First-principles data

| formula | space group | functional | result |
|---|---|---|---|
| Y₄Sb₂PTe | P2/m | r2SCAN+rVV10 | bulk resistivity times mean free path along the axis where the product is largest 30.2 ×10⁻¹⁶ Ω m² |
| ScMgZrCu | P4mm | r2SCAN | bulk resistivity times mean free path along the axis where the product is largest 18.4 ×10⁻¹⁶ Ω m²; transport spin polarization Pt -7 % |
| LaIr₂Si₂N | I4/mmm | r2SCAN | bulk resistivity times mean free path along the axis where the product is largest 17.9 ×10⁻¹⁶ Ω m² |
| Mn₅S₆ | C2/m | r2SCAN | bulk resistivity times mean free path along the axis where the product is largest 55.8 ×10⁻¹⁶ Ω m² |
| Mg₄PdIn | I4/mcm | r2SCAN | bulk resistivity times mean free path along the axis where the product is largest 16.4 ×10⁻¹⁶ Ω m² |
| La3Ni2Ga2 | Pbcm | r2SCAN | bulk resistivity times mean free path along the axis where the product is largest 50.1 ×10⁻¹⁶ Ω m² |
| Sc₃RuPt₂Ge₃ | Amm2 | r2SCAN | bulk resistivity times mean free path along the axis where the product is largest 48.3 ×10⁻¹⁶ Ω m² |
| YPtZn₁₁ | C2/m | r2SCAN | bulk resistivity times mean free path along the axis where the product is largest 15.8 ×10⁻¹⁶ Ω m² |
| CaAgO₂ | Pmma | r2SCAN | bulk resistivity times mean free path along the axis where the product is largest 126 ×10⁻¹⁶ Ω m² |
| CoNi₉Sb₂ | P4/mmm | r2SCAN | bulk resistivity times mean free path along the axis where the product is largest 24.6 ×10⁻¹⁶ Ω m²; transport spin polarization Pt 22 % |
| BaAgZnSn₂ | I4̄m2 | r2SCAN | bulk resistivity times mean free path along the axis where the product is largest 24.8 ×10⁻¹⁶ Ω m² |
| MnPd₆Zn₃ | P2₁/m | r2SCAN | bulk resistivity times mean free path along the axis where the product is largest 27.8 ×10⁻¹⁶ Ω m² |
| La₄SbSeS₂ | P2/m | r2SCAN+rVV10 | bulk resistivity times mean free path along the axis where the product is largest 31.4 ×10⁻¹⁶ Ω m² |
| YPt9Sn2 | P4/mmm | r2SCAN | bulk resistivity times mean free path along the axis where the product is largest 24.3 ×10⁻¹⁶ Ω m² |
| Zr5BN4 | I4/m | r2SCAN | bulk resistivity times mean free path along the axis where the product is largest 14.9 ×10⁻¹⁶ Ω m² |
| DyCuCd | P6̄2m | r2SCAN | bulk resistivity times mean free path along the axis where the product is largest 22.0 ×10⁻¹⁶ Ω m² |
| LaCo6Si4 | P-6m2 | r2SCAN | bulk resistivity times mean free path along the axis where the product is largest 32.3 ×10⁻¹⁶ Ω m² |
| TaNi₂Ir | Amm2 | r2SCAN | bulk resistivity times mean free path along the axis where the product is largest 51.2 ×10⁻¹⁶ Ω m² |
| CmAuAl₄Ge₂ | R3̄m | r2SCAN | bulk resistivity times mean free path along the axis where the product is largest 139 ×10⁻¹⁶ Ω m²; transport spin polarization Pt 28 % |
| Ni2In-type MnCoSi | - | r2SCAN | bulk resistivity times mean free path along the axis where the product is largest 73.5 ×10⁻¹⁶ Ω m² |
| La₄PtAu | P2₁/m | r2SCAN | bulk resistivity times mean free path along the axis where the product is largest 31.6 ×10⁻¹⁶ Ω m² |
| BaNiSn₂ | R3̄m | r2SCAN | bulk resistivity times mean free path along the axis where the product is largest 37.9 ×10⁻¹⁶ Ω m² |
| Hf3TiPt4 | Pm | r2SCAN | bulk resistivity times mean free path along the axis where the product is largest 21.4 ×10⁻¹⁶ Ω m² |
| LaAu₂Ge₂ | P4/nmm | r2SCAN | bulk resistivity times mean free path along the axis where the product is largest 33.3 ×10⁻¹⁶ Ω m² |